Simulation summary

When cubic TaZrSr2O6 (Fm-3m) is calculated with DFT-r2SCAN, the lattice parameter a is 8.179 Å, the D_calc is 6.598 g cm⁻³, the avg. NN distance r_NN is 2.187 Å, the minimum first-shell distance around Ta is 2.000 Å and the maximum first-shell bond length around tantalum is 2.000 Å. We ran DFT (LDA) on Ag2HfSO6 (Fm-3m) (at 10 GPa) and found that its calculated band-gap energy is 2.01 eV. When tetragonal RhRuZr4 (P4/mmm) is calculated with PBEsol+DMFT, the largest long-lived d-shell local moment in the paramagnetic state is 0.077 Bohr magnetons, the maximum short-time (τ = 0) d-shell moment is 1.475 Bohr magnetons and the ratio of the quasiparticle effective mass to the band mass is 1.042. When triclinic Co4Pt7 (P-1) is calculated with PET-OMat-S (machine-learned potential), the V/N is 14.1 Å³/atom. We ran HSE06+D3 on monoclinic SiH2Br2 (C2/c) (P = 6 GPa) and found that its maximum first-shell bond length around bromine is 2.211 Å and its relative change in volume ΔV/V_0 is -34.36 %. When hexagonal Ir3PuB2 (P6/mmm) (+0.8% equibiaxial strain in (0001)) is calculated with DFT-PBEsol, the calculated band-gap energy is 0.00 eV. We ran v2-sregTM on monoclinic AlCuPt2 (P2/m) (uniaxial strain ε = +1% along [001]) and found that its density of states N(E) averaged over approximately E_F ± 0.2 eV is 0.480 states/eV per atom and its average Fermi velocity is 5.144 10⁵ m/s. We ran optB88-vdW on TiAlO3 (Pnma) (+4.5% biaxial strain in the (001) plane) and found that its density of states N(E) averaged over approximately E_F ± 0.4 eV is 0.411 states/eV per atom, its spin polarisation near the Fermi level is 98.05 % and its largest atomic spin magnetic moment is 0.931 Bohr magnetons. We ran DFT-r2SCAN on hexagonal FeMn (P-6m2) (P-6m2 chemical order, 56% hetero-pairs) and found that its V/N is 10.2 Å³/atom. When tetragonal AgSrTeBr (P4/nmm) is calculated with DFT-PBEsol, the orientationally averaged effective hole mass (harmonic average) is 0.604 m_e. We ran DFT (LDA) on orthorhombic ordered Rb0.5K0.5NbO3 (Amm2) (remark: doubtful: it includes the strain energy of another functional's geometry) and found that its ΔE_f is -2.86 eV per atom. We ran SCAN on hexagonal Co3Sc2Si (P63/mmc) and found that its density of states N(E) averaged over approximately E_F ± 0.4 eV is 0.906 states/eV per atom. When orthorhombic TiSiC2 (Pmc21) is calculated with PET-MAD-S 1.6 (machine-learned potential), the V/N is 11.3 Å³/atom. When cubic GaNi2Mg (Fm-3m) is calculated with PBEsol+DMFT, the largest long-lived d-shell local moment in the paramagnetic state is 0.082 Bohr magnetons, the maximum short-time (τ = 0) d-shell moment is 0.926 Bohr magnetons and the ratio of the quasiparticle effective mass to the band mass is 1.294. We ran r²SCAN+D3(BJ)+SOC on tetragonal Sn4AuPt3Ba2 (P-4m2) and found that its ΔE_f is -0.79 eV per atom. We ran MACE-MPA-0 (machine-learned potential) on tetragonal CoFeZr2 (P4/mmm) and found that its G_H is 45.88 GPa, its polycrystalline Young's modulus (Hill) is 122.9 GPa, its elastic stiffness coefficient c11 is 216.9 GPa, its elastic stiffness coefficient c12 is 90.99 GPa, its elastic stiffness coefficient c13 is 85.33 GPa and its elastic stiffness coefficient c33 is 190.3 GPa.